DFT results

ZrTiV2N4 (space group P2/m), -1.2% biaxial strain in the (001) plane | r2SCAN (remark: doubtful) | lattice constant a 5.117 Å | lattice constant b 3.003 Å | lattice constant c 5.302 Å | density 6.418 g/cm³ | mean distance to the nearest neighbour 2.094 Å | shortest distance from Zr to its first shell of neighbours 2.190 Å
G-phase Ta<sub>6</sub>Co<sub>16</sub>Ge<sub>7</sub> | PBE | lattice constant a 11.36 Å [experiment: a = 11.42 Å (Mg6Cu16Si7 type)]
rhombohedral InGaO<sub>3</sub> (space group R3c, #161), +0.8% axial strain in the [11-20] direction | PBEsol | lattice constant a 5.259 Å | lattice constant c 13.77 Å | density 6.984 g/cm³ | mean distance to the nearest neighbour 1.979 Å | shortest distance from Ga to its first shell of neighbours 1.943 Å | longest distance from Ga to its first shell of neighbours 2.113 Å
orthorhombic Sc<sub>2</sub>Os<sub>3</sub>Co<sub>2</sub>C<sub>4</sub> (space group Pbam, #55) | PBE | lattice constant a 8.827 Å | lattice constant b 10.21 Å | lattice constant c 2.948 Å
trigonal In<sub>6</sub>As<sub>5</sub>Sb (space group P3m1, #156), (11-20) in-plane biaxial strain of -3% | PBEsol | lattice constant a 4.287 Å | lattice constant c 20.73 Å | density 5.809 g/cm³ | mean distance to the nearest neighbour 2.607 Å | shortest distance from Sb to its first shell of neighbours 2.720 Å | longest distance from Sb to its first shell of neighbours 2.766 Å
orthorhombic Sn<sub>4</sub>S<sub>3</sub>Se (space group Imm2, #44), -3% axial strain in the [100] direction | rev-vdW-DF2 | lattice constant a 4.009 Å | lattice constant b 8.422 Å | lattice constant c 11.61 Å | density 5.510 g/cm³ | mean distance to the nearest neighbour 2.644 Å | shortest distance from S to its first shell of neighbours 2.611 Å
MgCd2ZnO4 (space group Pm), +2.4% biaxial strain in the (001) plane | PBEsol | lattice constant a 5.397 Å | lattice constant b 3.487 Å | lattice constant c 5.959 Å | density 5.605 g/cm³ | mean distance to the nearest neighbour 2.026 Å | shortest distance from O to its first shell of neighbours 1.959 Å
Al2 Ga1 In1 O6 (space group Cm, no. 8) | PBE | lattice constant a 12.49 Å | lattice constant b 3.084 Å | lattice constant c 5.959 Å | density 4.975 g/cm³ | mean distance to the nearest neighbour 1.873 Å | β of the conventional cell 103.5 °